## Cs2Rb3AtO6 in C2/m, No. 12
r2SCAN results
mean Bader charge (Cs): 0.83 e
mean Bader charge (Rb): 0.84 e
mean Bader charge (At): 3.21 e
mean Bader charge (O): -1.23 e

## La3IrIn in Cmmm, No. 65
r2SCAN results
volume: 31 Å³/atom

## SrAlSi2 in P-3m1, No. 164
r2SCAN results
quadrupole coupling size (Al): 2.41 MHz
highest NQR line (Al): 0.723 MHz

## CsTlPuTe3 in P2_1/m, No. 11
r²SCAN+rVV10 results
mean Bader basin volume (Cs): 40.1 Å³
mean Bader basin volume (Tl): 30.3 Å³
mean Bader basin volume (Pu): 22.5 Å³
mean Bader basin volume (Te): 48.1 Å³

## Pd6Ge2As in P-62m, No. 189
r2SCAN results
resistivity times mean free path along worst axis: 26.2 ×10⁻¹⁶ Ω m²

## K4PaU3O12 in Im-3m, No. 229
r²SCAN+U results
nearest neighbours (U–O): 2.15 Å
nearest neighbours (Pa–O): 2.17 Å
nearest neighbours (K–O): 3.05 Å

## Ca2Pd5Si3 in Ibam
r2SCAN results
plasma frequency: 3.31 eV
rms Fermi velocity: 4.40 ×10⁵ m/s
resistivity times mean free path: 21.1 ×10⁻¹⁶ Ω m²
lowest plasma frequency: 2.41 eV
highest plasma frequency: 4.29 eV
resistivity times mean free path along best axis: 13.2 ×10⁻¹⁶ Ω m²

## Ba2Sr in Cm, No. 8
r2SCAN results
mean Bader charge (Ba): 0.20 e
mean Bader charge (Sr): -0.29 e

## Cu6FeO8 in Fm-3m, No. 225
r²SCAN+U results
nearest neighbours (Cu–O): 1.89 Å
nearest neighbours (Fe–O): 2.18 Å

## CaLa2Au in Cmcm, No. 63
r2SCAN results
field gradient Vzz (Ca): -1.46 ×10²¹ V/m²
field gradient's asymmetry (Ca): 0.36
quadrupole coupling size (Ca): 1.44 MHz
highest NQR line (Ca): 0.305 MHz
field gradient Vzz (La): 7.38 ×10²¹ V/m²
field gradient's asymmetry (La): 0.77

## BaNi6Al12 in R-3m, No. 166
r2SCAN results
field gradient Vzz (Ba): 6.09 ×10²¹ V/m²
field gradient's asymmetry (Ba): 0.00
quadrupole coupling size (Ba): 34.7 MHz
highest NQR line (Ba): 17.4 MHz
field gradient Vzz (Ni): -0.80 ×10²¹ V/m²
field gradient's asymmetry (Ni): 0.64

## TlCdGaF6 in Imma, No. 74
r2SCAN results
energy above hull: 27 meV/atom
cohesive energy: 3.81 eV/atom
density: 6.02 g/cm³
formation energy with spin-orbit coupling: -2.538 eV/atom

## Mg8Ir2Ag in C2/m, No. 12
r2SCAN results
plasma frequency: 4.74 eV
rms Fermi velocity: 6.91 ×10⁵ m/s
resistivity times mean free path: 16.1 ×10⁻¹⁶ Ω m²
lowest plasma frequency: 4.42 eV
highest plasma frequency: 5.05 eV
resistivity times mean free path along best axis: 14.1 ×10⁻¹⁶ Ω m²

## HfFeIrIn in F-43m, No. 216, 193Ir Mössbauer parameters
r2SCAN results
isomer shift against Ir metal (Ir): 0.47 mm/s

## La4C2Br5 in Immm, No. 71
r²SCAN+rVV10 results
permittivity at 633 nm (ε1): 7.4
permittivity at 633 nm (ε2): 3.2

## Mg3Ni2PdIn3 in P-62m, No. 189
r2SCAN results
permittivity at 633 nm (ε1): -2.7
permittivity at 633 nm (ε2): 17

## Sr10Pd in C2/m
r2SCAN results
magnetisation: 0.008 T
spin polarisation at Fermi level: -11 %

## Yb2MgOsO6 in R-3, No. 148
r2SCAN results
net moment: 0.0 μB/atom

## TlInVBr6 in P-31c, No. 163
r²SCAN+U+rVV10 results
energy of formation: -1.0 eV/atom

## LuCu4Al in Cmmm, No. 65
r2SCAN results
width of hyperbolic range: 0.00 eV
mean interband ε2 from 800 to 2500 nm: 30

## ZnSc2VO6 in P1
r²SCAN+U results
elastic constant (C45): 6.1 GPa
elastic constant (C46): 1.3 GPa
elastic constant (C56): -13.1 GPa

## PdInSn in F-43m, No. 216
r2SCAN results
electrons per atom (filled shells, Sn 5s): 1.4
band centre from the Fermi level (filled shells, Sn 5s): -7.42 eV
electrons per atom (filled shells, Sn 5p): 2.5
band centre from the Fermi level (filled shells, Sn 5p): -3.30 eV

## MgZnSe2 in R3m, No. 160
r²SCAN+rVV10 results
elastic constant (C11): 93.3 GPa
elastic constant (C12): 42.4 GPa
elastic constant (C13): 36.9 GPa
elastic constant (C33): 103 GPa
elastic constant (C44): 17.7 GPa
elastic constant (C14): -8.1 GPa

## BaIn2Ge2 in Pnma, No. 62
r2SCAN results
nearest neighbours (In–Ge): 2.67 Å
nearest neighbours (Ba–Ge): 3.52 Å

## CrV3O9 in C2/c, No. 15
r²SCAN+U results
energy above hull: 16 meV/atom
density: 2.97 g/cm³

## Ni7Pt4Ge in Cm, No. 8
r2SCAN results
computed band gap with spin-orbit coupling: 0.00 eV

## LiSrMgSn2 in I-4m2, No. 119
r2SCAN results
computed band gap with spin-orbit coupling: 0.00 eV

## Ca3Be2(HPO4)2(PO4)2·4H2O in P-1
r²SCAN shifted to the HSE06 gap results
refractive index at long wavelengths: 1.58
electronic permittivity: 2.49
refractive index at 589 nm: 1.59
birefringence at long wavelengths: 0.029
birefringence at 589 nm: 0.030
Abbe number: 85
measured: refractive index = 1.562 (parafransoletite, at 589 nm, least principal value)

## AcUN3 in Pm-3m, No. 221
r2SCAN results
mean electron mass: 4.80 m_e

## Na3TlIn2Br6 in C2/m
r²SCAN+rVV10 shifted to the HSE06 gap results
onset of direct absorption at 1 per μm: 3.50 eV
computed onset above band gap: 0.52 eV
onset of direct absorption at 10 per μm: 3.81 eV
direct absorption at 589 nm: 0.00 per μm
efficiency of an ideal solar cell 0.5 μm thick by direct absorption: 1.1 %

## ScHfRuAl in P4mm
r2SCAN results
absorption of a small sphere in water (400 to 700 nm): 10 μm²/μm³
absorption of a small sphere in water (700 to 1350 nm): 3.1 μm²/μm³

## HfTiMoZn in P4mm, No. 99
r2SCAN results
interband ε2 (3 eV): 24
interband ε2 (5 eV): 10